First-principles data

transition-state theory on HSE06-D3(BJ)//r2SCAN+rVV10 with a ωB97M-V cluster correction gives the reaction O-H* + O-Ge(OH)3* → (O)2Ge(OH)2* + H2O (condensation; following O-H* + GeCl4 → O-GeCl3* + HCl and then O-GeCl3* + H2O → O-GeCl2(OH)* + HCl and then O-GeCl2(OH)* + H2O → O-GeCl(OH)2* + HCl and then O-GeCl(OH)2* + H2O → O-Ge(OH)3* + HCl; the grafted Ge is bonded to one O of the surface) on OH-terminated amorphous SiO2 (4.1 OH nm⁻²) (calculated in a cell of 1.45 square nanometers) (remark: not checked against measurements; one patch of a glass that a learned potential made) a log10 of the first-order rate constant for barrier crossing in 1/s at 100 °C of 3.1, a log10 of the first-order rate constant for barrier crossing in 1/s at 200 °C of 4.9, a log10 of the first-order rate constant for barrier crossing in 1/s at 300 °C of 6.1 and a log10 of the first-order rate constant for barrier crossing in 1/s at 400 °C of 6.9.
transition-state theory on r2SCAN+rVV10 gives the reaction GaCH3* → Ga* + CH3* (decomposition of an adsorbed fragment; the group's CH3 moves to a surface Ge atom that is two bonds from its site) bridging the two atoms of one dimer (Ge and Ge) on otherwise adsorbate-free Ge(001)-(2×1) (cell cross-section 2.56 nm² parallel to the surface) (remark: this method missed its lab check on barriers; the surface rearranged as it relaxed) a log10 of the rate constant in s⁻¹ from the start of the path at 300 °C of 4.3, a log10 of the rate constant in s⁻¹ from the start of the path at 400 °C of 5.5 and a log10 of the rate constant in s⁻¹ from the start of the path at 500 °C of 6.4.
transition-state theory on rev-vdW-DF2//r2SCAN+rVV10 gives the reaction O-H* + AlMe3 → O-AlMe2* + CH4 (first ligand exchange) on 4H-SiC(0001) with every top-layer Si capped by one OH (calculated in a cell of 0.98 square nanometers) (remark: r2SCAN+rVV10 missed its lab check on barriers; a lower path may exist; on the hexagonally stacked one of this polytype's two terraces) a log10(k/s⁻¹) from the adsorbed state at 300 °C of 9.5 and a log10(k/s⁻¹) from the adsorbed state at 400 °C of 9.9.